PBEsol on r²SCAN geometries gives one impact of a neutral 25 eV F atom on bare Mo(110) slab (incident along the normal, on a line that passes 0.87 Å from Mo at the top and 0.84 Å from Mo 2.1 Å below the top, slab at 0 K, at the moment of the greatest force on the projectile) (remark: not checked against measurements; one trajectory, not a mean) a potential energy relative to the slab at rest and the projectile at infinity of 10.06 eV.
PBEsol predicts that MoSi2 (space group I4/mmm) (C11b, [100](013) shear, all other σij = 0) (remark: the same calculation in r2SCAN missed its lab check) has an ideal shear strength (ISS) taken as the first peak in true stress of 29.4 GPa.
rev-vdW-DF2//r²SCAN+rVV10 predicts that the etch step *RuF4 + *F → RuF5(g) (the Ru is an adatom, and takes F from the terrace) on Ru(0001) with a terrace F coverage of 1.0 nm⁻² (simulation cell with a 1.01 nm² cross-section parallel to the surface) (remark: not checked against measurements; other bonds change too; the open-shell product is less sure) has an overall activation energy with desorption included, taken as the largest climb from any state to a later one of 4.71 eV.
r²SCAN gives amorphous In-Ga-Zn oxide (In:Ga:Zn = 1:2:1) (remark: a learned potential made the glass) a fraction of 4-fold coordinated In atoms of 1 %, a fraction of 5-fold coordinated In atoms of 45 %, a fraction of 6-fold coordinated In atoms of 51 % and a fraction of 7-fold coordinated In atoms of 2 %.